According to r2SCAN, an O atom (bonded to 3 In and 1 Ga; 3.54 Å from the defect) at interstitial H (charge -1; as H on metal; nearest metals Ga at 1.6 Å, Ga at 2.0 Å, Ga at 2.8 Å, In at 3.2 Å and In at 3.2 Å) in amorphous indium gallium oxide with an atomic In:Ga ratio of 1:1 (remark: such values missed their lab check; a learned potential made the glass; usually not the lowest form at this charge) has a ¹⁷O NMR quadrupolar coupling parameter C_Q of -2.39 MHz and an asymmetry parameter η of the electric field gradient tensor of 0.23.
At the HSE06 on r2SCAN geometries level, an O atom (bonded to 2 Ga and 2 Zn; 3.87 Å from the defect) at an O vacancy (charge +2; the missing O was bonded to 1 Ga and 3 Zn; nearest metals Zn at 1.8 Å, Ga at 2.0 Å, Zn at 2.8 Å, Zn at 2.8 Å and In at 3.5 Å) in low-density a-InGaZnO4 (ρ = 5.24 g/cm³) (remark: such values missed their lab check; a learned potential made the glass; includes a lasting rearrangement of the glass) shows a ¹⁷O NMR quadrupolar coupling parameter C_Q of 2.78 MHz.
According to LAK on r2SCAN geometries, an O atom (bonded to 1 In, 2 Ga and 1 Zn; 3.41 Å from the defect) at an O vacancy (charge +2; the missing O was bonded to 3 In; nearest metals In at 2.3 Å, In at 2.4 Å, In at 2.7 Å, Ga at 3.0 Å and Zn at 3.1 Å) in amorphous 4:2:3 indium-gallium-zinc oxide (remark: such values missed their lab check; a learned potential made the glass; includes a lasting rearrangement of the glass) has a ¹⁷O NMR quadrupolar coupling parameter C_Q of -1.30 MHz.
At the LAK on r2SCAN geometries level, an O atom (bonded to 2 In, 1 Ga and 1 Zn; 3.52 Å from the defect) at an O vacancy holding one H (charge +1; as H on metal; the missing O was bonded to 3 In and 1 Zn; nearest metals Zn at 1.9 Å, In at 2.1 Å, In at 2.5 Å, In at 2.6 Å and Zn at 3.5 Å) in amorphous 2:1:1 indium-gallium-zinc oxide (remark: such values missed their lab check; a learned potential made the glass) shows a ¹⁷O NMR quadrupolar coupling parameter C_Q of 2.23 MHz.
According to LAK on r2SCAN geometries, an O atom (neighbours Ga at 1.86 Å (which has 5 O), Zn at 1.88 Å (4 O), In at 2.20 Å (5 O); 3.08 Å from the defect) at an O vacancy (charge 0; the missing O was bonded to 3 In; nearest metals In at 1.8 Å, In at 2.0 Å, In at 2.6 Å, Ga at 3.4 Å and Ga at 4.0 Å) in amorphous 1:2:1 indium-gallium-zinc oxide (remark: such values missed their lab check; a learned potential made the glass; includes a lasting rearrangement of the glass) has a ¹⁷O NMR quadrupolar coupling parameter C_Q of 3.45 MHz and an asymmetry parameter η of the electric field gradient tensor of 0.89.
According to r2SCAN, an O atom (bonded to 3 In and 1 Ga; 2.87 Å from the defect) at an O vacancy holding two H (charge +2; as one H on metal and a hydroxyl; the missing O was bonded to 2 In, 1 Ga and 1 Zn; nearest metals Zn at 1.9 Å, In at 2.2 Å, Ga at 2.4 Å, In at 2.6 Å and Zn at 3.2 Å) in amorphous 2:1:2 indium-gallium-zinc oxide (remark: such values missed their lab check; a learned potential made the glass) has a ¹⁷O NMR quadrupolar coupling parameter C_Q of -1.38 MHz and an asymmetry parameter η of the electric field gradient tensor of 0.32.
According to LAK on r2SCAN geometries, an O atom (bonded to 2 Ga and 1 Zn at 1.84 to 2.04 Å) in amorphous 1:3:2 indium-gallium-zinc oxide (quenched, defect-free, sample ID 1) (remark: such values missed their lab check; a learned potential made the glass) has a ¹⁷O NMR quadrupolar coupling parameter C_Q of -5.00 MHz.
According to HSE06 on r2SCAN geometries, an O atom (bonded to 1 In and 3 Zn; 3.92 Å from the defect) at interstitial H (charge -1; as H on metal; nearest metals Zn at 1.7 Å, Zn at 1.7 Å, In at 2.6 Å, Zn at 2.8 Å and Zn at 3.0 Å) in amorphous indium zinc oxide with an atomic In:Zn ratio of 1:3 (remark: such values missed their lab check; a learned potential made the glass; usually not the lowest form at this charge; includes a lasting rearrangement of the glass) has a ¹⁷O NMR quadrupolar coupling parameter C_Q of 3.13 MHz.
At the LAK on r2SCAN geometries level, an O atom (bonded to 3 In and 1 Zn at 1.99 to 2.20 Å) in amorphous indium zinc oxide with an atomic In:Zn ratio of 2:1 (quenched, defect-free, sample ID 1) (remark: such values missed their lab check; a learned potential made the glass) shows a ¹⁷O NMR quadrupolar coupling parameter C_Q of 1.82 MHz.
According to HSE06 on r2SCAN geometries, an O atom (bonded to 1 Ga and 3 Zn; 2.80 Å from the defect) at an O vacancy (charge +2; the missing O was bonded to 4 Zn; nearest metals Zn at 2.3 Å, Zn at 2.7 Å, Zn at 2.8 Å, Zn at 3.4 Å and Zn at 3.7 Å) in amorphous Ga-Zn oxide (Ga:Zn = 1:5) (remark: such values missed their lab check; a learned potential made the glass) has a ¹⁷O NMR quadrupolar coupling parameter C_Q of 2.81 MHz.
At the r2SCAN level, an O atom (bonded to 4 In; 3.48 Å from the defect) at interstitial H (charge +1; as a hydroxyl; nearest metals In at 2.7 Å, In at 2.8 Å, In at 2.8 Å, Ga at 3.0 Å and In at 3.2 Å) in amorphous indium gallium oxide with an atomic In:Ga ratio of 3:1 (remark: such values missed their lab check; a learned potential made the glass; includes a lasting rearrangement of the glass) shows a ¹⁷O NMR quadrupolar coupling parameter C_Q of 2.58 MHz and an asymmetry parameter η of the electric field gradient tensor of 0.44.
According to HSE06 on r2SCAN geometries, an O atom (bonded to 3 In and 1 Zn; 3.79 Å from the defect) at an O vacancy holding one H (charge -1; as H on metal; the missing O was bonded to 2 In, 1 Ga and 1 Zn; nearest metals Zn at 1.8 Å, In at 1.8 Å, Zn at 2.5 Å, In at 2.7 Å and In at 3.5 Å) in amorphous 4:1:1 indium-gallium-zinc oxide (remark: such values missed their lab check; a learned potential made the glass; it may ionize in a larger cell; metals trap two of the electrons, and in HSE06 such forms are almost never as stable as charge +1; the sign means little, as η is near 1) has a ¹⁷O NMR quadrupolar coupling parameter C_Q of 3.06 MHz.
According to r2SCAN, an O atom (bonded to 1 Ga and 3 Zn; 3.93 Å from the defect) at interstitial H (charge +1; as a hydroxyl; nearest metals Ga at 2.4 Å, Zn at 2.4 Å, Zn at 2.6 Å, Ga at 3.2 Å and Zn at 3.4 Å) in amorphous In-Ga-Zn oxide (In:Ga:Zn = 1:3:6) (remark: such values missed their lab check; a learned potential made the glass) has a ¹⁷O NMR quadrupolar coupling parameter C_Q of -2.42 MHz and an asymmetry parameter η of the electric field gradient tensor of 0.79.
According to r2SCAN, an O atom (bonded to 1 In and 4 Zn; 3.81 Å from the defect) at an O vacancy holding two H (charge +2; as one H on metal and a hydroxyl; the missing O was bonded to 3 In and 1 Zn; nearest metals Zn at 1.9 Å, In at 2.2 Å, In at 2.2 Å, In at 2.7 Å and Zn at 3.3 Å) in amorphous indium zinc oxide with an atomic In:Zn ratio of 1:1 (remark: such values missed their lab check; a learned potential made the glass; the structure isn't a minimum in HSE06) has a ¹⁷O NMR quadrupolar coupling parameter C_Q of 2.06 MHz and an asymmetry parameter η of the electric field gradient tensor of 0.35.
According to HSE06 on r2SCAN geometries, an O atom (bonded to 2 Ga and 1 Zn at 1.85 to 1.95 Å) in amorphous 3:1:1 indium-gallium-zinc oxide (quenched, defect-free, sample ID 4) (remark: such values missed their lab check; a learned potential made the glass) has a ¹⁷O NMR quadrupolar coupling parameter C_Q of 4.40 MHz.
According to HSE06 on r2SCAN geometries, an O atom (bonded to 3 In and 1 Ga; 3.40 Å from the defect) at an O vacancy (charge +2; the missing O was bonded to 3 In; nearest metals In at 1.7 Å, In at 2.3 Å, In at 2.4 Å, In at 3.1 Å and In at 3.3 Å) in amorphous In-Ga-Zn oxide (In:Ga:Zn = 10:1:1) (remark: such values missed their lab check; a learned potential made the glass; includes a lasting rearrangement of the glass) has a ¹⁷O NMR quadrupolar coupling parameter C_Q of -2.40 MHz.